Computed values

Cd₂SeTe (space group Cm); PBEsol+D3(BJ); calculated energy band gap: 0.30 eV
antifluorite Mg₂Pb, under 4 GPa; PBEsol; average DOS within approximately ±0.2 eV of the Fermi level: 0.074 states/eV per atom
SnSi₇ (space group I4̄2m); PET-MAD-S 1.6 (machine-learned potential); elastic stiffness constant C44: 59.72 GPa; isotropic Poisson ratio (VRH): 0.247; hardness (Vickers, empirical estimate): 7.279 GPa; polycrystalline P-wave velocity: 6.906 km s⁻¹; shear sound speed (polycrystalline): 4.002 km s⁻¹; Debye temperature (elastic): 473.8 K
Sb₂As₂Se₃Te₃ (space group Pm); PBE+D3(BJ); minimum first-shell coordination distance d_min of Te: 2.629 Å; maximum distance from Te to its first-shell neighbors: 3.265 Å
HfNbN2 (space group P-6m2), +1% biaxial strain in the (0001) plane; revPBE; average DOS within approximately ±0.2 eV of the Fermi level: 0.383 states/eV per atom; mean carrier speed at the Fermi energy: 4.397 10⁵ m/s
SnSi₄Ge₅ (space group I4̄m2); PBE; electron effective mass: 0.24 m_e
2H-SiC (space group P63mc), +1.5% biaxial strain in the (0001) plane, other dimensions held; LAK; total energy per atom referenced to zero strain: 8.786 meV per atom; average in-plane stress (tensile positive): 8.870 GPa
Zr6TiGeO16 (space group C2); rigid-ion Morse (force field); compression modulus: 225 GPa